Calculated properties

AgTh2V3O12 (I41/amd) | DFT-HSE06 | bandgap calculated with spin–orbit coupling (SOC): 2.84 eV
BaPb8V6O24 (P-3m1) | DFT-HSE06 | bandgap calculated with spin–orbit coupling (SOC): 4.00 eV
NaTl4In5Se10 (I4/mcm) | DFT-HSE06 | bandgap calculated with spin–orbit coupling (SOC): 1.11 eV
BiMg6RhSn10O30 (Cm) | DFT-HSE06 | bandgap calculated with spin–orbit coupling (SOC): 1.79 eV | ρ_calc: 5.69 g cm⁻³ | formation energy with respect to competing phases: 67 meV atom⁻¹
ordered Ge0.0625Si0.9375C (P3m1) | HSE06+D3 | bandgap calculated with spin–orbit coupling (SOC): 2.79 eV | ρ_calc: 3.51 g cm⁻³ | formation energy with respect to competing phases: 27 meV atom⁻¹
Mg63Zn8GeN48 (P3) | DFT-HSE06 | bandgap calculated with spin–orbit coupling (SOC): 0.74 eV
TlLa11Nb4O28 (P1) | DFT-HSE06 | bandgap calculated with spin–orbit coupling (SOC): 3.65 eV | ρ_calc: 6.39 g cm⁻³ | formation energy with respect to competing phases: 20 meV atom⁻¹
Bi12AuTa3O28 (P1) | DFT-HSE06 | bandgap calculated with spin–orbit coupling (SOC): 2.16 eV | ρ_calc: 9.22 g cm⁻³ | formation energy with respect to competing phases: 27 meV atom⁻¹
Ca16Hf15TeO48 (P1) | DFT-HSE06 | bandgap calculated with spin–orbit coupling (SOC): 5.17 eV
Li7Au2Ta15O44 (P1) | r2SCANh | bandgap calculated with spin–orbit coupling (SOC): 1.97 eV | ρ_calc: 7.89 g cm⁻³ | formation energy with respect to competing phases: 61 meV atom⁻¹
AgAu18Al17S36 (P-3m1) | B3LYP | bandgap calculated with spin–orbit coupling (SOC): 1.25 eV | ρ_calc: 5.91 g cm⁻³ | formation energy with respect to competing phases: 62 meV atom⁻¹
Cu4Mg8Al3SiSe16 (P1) | r2SCANh | bandgap calculated with spin–orbit coupling (SOC): 1.49 eV | ρ_calc: 3.94 g cm⁻³ | formation energy with respect to competing phases: 65 meV atom⁻¹
Hf7TiO16 (P1) | DFT-HSE06 | bandgap calculated with spin–orbit coupling (SOC): 4.74 eV
Y4Bi4PdSn7O28 (P1) | r2SCANh | bandgap calculated with spin–orbit coupling (SOC): 2.76 eV | ρ_calc: 7.44 g cm⁻³ | formation energy with respect to competing phases: 14 meV atom⁻¹
Cu12Ga5Al7S24 (P1) | DFT-HSE06 | bandgap calculated with spin–orbit coupling (SOC): 2.78 eV
PbLa7GaAl7O24 (P1) | r2SCANh | bandgap calculated with spin–orbit coupling (SOC): 1.72 eV | formation energy with respect to competing phases: 34 meV atom⁻¹
Ca23HgSb8(BO3)8 (P1) | r2SCANh | bandgap calculated with spin–orbit coupling (SOC): 0.88 eV | ρ_calc: 3.60 g cm⁻³ | formation energy with respect to competing phases: 53 meV atom⁻¹
Zr24Sn7RuO64 (Cm) | DFT-HSE06 | bandgap calculated with spin–orbit coupling (SOC): 3.43 eV
In14Ga13Sn2P27 (Pm) | r2SCANh | bandgap calculated with spin–orbit coupling (SOC): 0.62 eV | ρ_calc: 4.57 g cm⁻³ | formation energy with respect to competing phases: 62 meV atom⁻¹
Ba24IrO(BO2)(BO3)7P7 (Cm) | DFT-HSE06 | bandgap calculated with spin–orbit coupling (SOC): 1.15 eV
Cu16Zn8RuSi7Te16S16 (P2) | r2SCANh | bandgap calculated with spin–orbit coupling (SOC): 0.97 eV | ρ_calc: 5.21 g cm⁻³ | formation energy with respect to competing phases: 80 meV atom⁻¹
Mg5InAl9Te20 (I-4) | DFT-HSE06 | bandgap calculated with spin–orbit coupling (SOC): 2.50 eV
W24N47Cl (P1) | r2SCANh | bandgap calculated with spin–orbit coupling (SOC): 1.04 eV | ρ_calc: 5.86 g cm⁻³ | formation energy with respect to competing phases: 217 meV atom⁻¹
LaIn5(BO3)6 (P-3) | DFT-HSE06 | bandgap calculated with spin–orbit coupling (SOC): 4.72 eV